Calculated properties

GGA-PBEsol run on rhombohedral strontium titanium oxide [No. 160] (remark: doubtful: it includes the strain energy of another functional's geometry) finished: energy of formation = -3.2 eV/atom; vs measured: SrTiO3 (Pm-3m): formation enthalpy -1680.7 kJ/mol (298 K)
MACE-MPA-0 (machine-learned potential) run on tetragonal Zn₂CuMn [No. 123] finished: energy of formation = 0.0 eV/atom
GGA-PBE run on PbSi5C5Sn [P3] finished: energy of formation = 0.3 eV/atom
GGA-PBE run on trigonal NiPd [No. 164] (remark: doubtful: it includes the strain energy of another functional's geometry) finished: energy of formation = 0.1 eV/atom
GGA-PBE run on trigonal Al₃InN₄ [No. 156] (remark: doubtful: it includes the strain energy of another functional's geometry) finished: energy of formation = -0.9 eV/atom
GGA-PBE run on orthorhombic PtWSi [No. 62] finished: energy of formation = -0.3 eV/atom
r²SCAN run on orthorhombic Cd₂Mg₂STe₃ [No. 25] finished: energy of formation = -0.9 eV/atom
GGA-PBEsol run on monoclinic Ga₄SiO₈ [No. 12] finished: energy of formation = -2.1 eV/atom
MACE-MPA-0 (machine-learned potential) run on monoclinic SnGe₂SiO₈ [No. 5] finished: energy of formation = -2.0 eV/atom
GGA-PBEsol run on monoclinic Nb₂TaHfN₄ [No. 10] finished: energy of formation = -1.4 eV/atom
PET-OMat-S (machine-learned potential) run on trigonal GaIn₂P₃ [No. 156] finished: energy of formation = -0.3 eV/atom
LAK run on orthorhombic WNbC₂ [No. 25] finished: energy of formation = -0.1 eV/atom
GGA-PBEsol run on monoclinic NiPdGeSi [No. 11] finished: energy of formation = -0.5 eV/atom
PET-MAD-S 1.6 (machine-learned potential) run on orthorhombic Bi₂Pb₄PN [No. 38] finished: energy of formation = 0.3 eV/atom
r²SCAN run on orthorhombic Al₉NbTa₂ [No. 69] (remark: doubtful: it includes the strain energy of another functional's geometry) finished: energy of formation = -0.4 eV/atom
GGA-PBE run on Ga5AlSb6 [P31m] (remark: doubtful: it includes the strain energy of another functional's geometry) finished: energy of formation = -0.2 eV/atom
DFT-LDA run on orthorhombic Ti₂Pb₂P₃F₃ [No. 47] finished: energy of formation = -1.5 eV/atom
PBE+U run on cubic Cr₃SbF₁₂ [No. 229] finished: energy of formation = -2.9 eV/atom
r²SCAN run on trigonal ZnCd₂MgO₄ [No. 156] (remark: doubtful: it includes the strain energy of another functional's geometry) finished: energy of formation = -1.7 eV/atom
r²SCAN run on hexagonal ReSSe [No. 187] (remark: doubtful: it includes the strain energy of another functional's geometry) finished: energy of formation = -0.2 eV/atom
SevenNet-l3i5 (machine-learned potential) run on rhombohedral GaIn₃O₆ [No. 155], 38% unlike-species pairs, R32 ordering finished: energy of formation = -1.6 eV/atom
GGA-PBEsol run on trigonal Zn₃SnO₄ [No. 156] finished: energy of formation = -1.3 eV/atom
GGA-PBE run on rhombohedral TiCo₂RuSi₄ [No. 166] finished: energy of formation = -0.5 eV/atom
PBE+U run on Ba4Mg3NiF16 [Cm] finished: energy of formation = -3.8 eV/atom